r2SCAN+rVV10 gives ZrI [R-3m] a ρ of 6.19 g/cm3, a ΔE vs. competing phases of 42 meV/atom, a cohesive energy of 4.46 eV atom⁻¹ and a N(EF) of 0.19 per eV per atom. r2SCAN predicts that ScMo3B6 [Amm2] has a ρ of 6.88 g/cm3, a cohesive energy of 6.41 eV atom⁻¹ and a N(EF) of 0.342 per eV per atom. r2SCAN predicts that monoclinic MgCd2TeO6 [P21/c] has a ρ of 6.83 g/cm3, a ΔE vs. competing phases of -4 meV/atom and a cohesive energy of 3.98 eV atom⁻¹. r2SCAN gives Y5Ru2 [C2/c] a ρ of 5.88 g/cm3, a ΔE vs. competing phases of -6 meV/atom, a cohesive energy of 5.06 eV atom⁻¹ and a N(EF) of 0.77 per eV per atom.